DFT results

MgGeTeO₆ (No. 102); DFT-r2SCAN; average volume per atom 10.3 Å3/atom
Ba₂Ta₂O₇ (No. 63); r2SCAN+rVV10; shear modulus G 70 GPa; elastic modulus 174 GPa
GaSnO₂ (No. 166); DFT-r2SCAN; shear modulus G 61 GPa; elastic modulus 161 GPa
Ag₈Hg₃Ge₄RuTe₈S₈ (No. 5); r2SCAN+rVV10; bulk modulus B 46 GPa
ScTi₇Nb₈C₁₆ (No. 2); DFT-r2SCAN; net magnetic moment μ 0.00 μB per atom
Zn3Al2S6 (R3); G0W0 with spin-orbit coupling; calculated bandgap energy 4.27 eV
Sc₃SiS₂ (No. 71); DFT-r2SCAN; calculated bandgap energy 0.00 eV
TiSnO₄ (No. 113), (1 1 0) surface plane; RPBE; RPBE Ead(H₂O) -0.48 eV
Ag₈MnGa₇O₁₆ (No. 12); DFT-r2SCAN (remark: the magnetic order is undecided); largest local moment 3.32 μB; saturation magnetisation μ_0M_s 0.12 T; spin polarization ratio at the Fermi energy (absolute value) 62 %; energy gain of the FM state over the most stable alternative spin configuration 0.0 meV per magnetic atom
K₂Ag₂SnSe₄ (No. 13), neutral missing silver atom (v_Ag), μ_Ag at the Ag-rich limit; r2SCAN+rVV10; E_f 1.02 eV
BaPtSi₂ (No. 59), boron interstitial defect (Bᵢ); DFT-r2SCAN; binding energy Eb of one inserted B atom -2.18 eV; relaxation volume Ω_rel of an interstitial boron atom 13.1 Å^3; change in the cell's net magnetic moment due to a single boron interstitial 0.00 μB
Ti₂InC MAX phase, (0001) surface plane; DFT-r2SCAN; E_surf 1.89 J m-2
spinel MgSc2Se4 (Fd-3m), (310) surface; r2SCAN+rVV10; E_surf 0.77 J m-2
Ag₂TeO₄ (No. 15); DFT-r2SCAN; ΔEf -0.68 eV atom⁻¹
TiNbRe₂ (No. 225), (3 1 1) surface plane; DFT-r2SCAN; E_surf 3.43 J m-2
RuSn (Pm-3m), (110) surface, sites: 1; RPA, on RPBE's structures; fluorine adsorption energy in the random phase approximation 0.28 eV
CuIn₃Se₅ (No. 20); DFT-HSE06; net magnetic moment μ 0.00 μB per atom
MgGeAs2 (I-42d); r2SCAN+rVV10; hydrogenic donor ionization energy ED 10.6 meV; hydrogenic donor radius 56.7 angstrom; static relative permittivity εr screening a point charge 12.0
ordered Mg₀.₂Zn₀.₈Ag (No. 123); DFT-r2SCAN; minimum anti-site pair energy -0.02 eV
Ba2Ti3Ta4O18 (P21/c); DFT-r2SCAN; ΔEf -3.30 eV atom⁻¹
ordered Cd₀.₅Zn₀.₅Te (No. 115); DFT-HSE06; calculated direct band gap 1.82 eV; calculated Eg (with SOC) 1.52 eV
Y2PtSi (Amm2); DFT-r2SCAN; bulk modulus B 98 GPa
TiVP (Pnma), (112) surface; DFT-r2SCAN; E_surf 2.34 J m-2
Hf4Pt2In5 (P2/m); DFT-r2SCAN; shear modulus G 54 GPa; elastic modulus 139 GPa
ScPtGe (Pnma); DFT-r2SCAN; bulk modulus B 148 GPa
Li5Ni3Ti2O10 (P-1); r2SCAN+U; bulk modulus B 135 GPa
Cu2ZnSiSe4 (Pmn21); DD-r2SCANH with spin-orbit coupling; calculated bandgap energy 1.72 eV [lab value: band gap 2.2 eV (orthorhombic, wurtzite-derived)]
MgCN₂ (No. 166); r2SCAN+rVV10; shear modulus G 27 GPa; elastic modulus 76 GPa
ordered Hg₀.₂₅Zn₀.₇₅Te (No. 31); HSE06 with spin-orbit coupling; ΔEg (smallest vertical gap minus band gap, HSE06 with SOC) 0.00 eV; spin–orbit lowering of the HSE06 gap Eg 0.29 eV
YNb₃₁N₃₂ (No. 221), (1 0 0) surface plane; DFT-r2SCAN; E_surf 1.07 J m-2
Ca₂CuO₃ (No. 71); DFT-r2SCAN; ΔEf -2.42 eV atom⁻¹
Ba₈Cr₇SbF₄₀ (No. 1); r2SCANh (remark: the magnetic order is undecided); largest local moment 2.38 μB; saturation magnetisation μ_0M_s 0.04 T; energy gain of the FM state over the most stable alternative spin configuration -2 meV per magnetic atom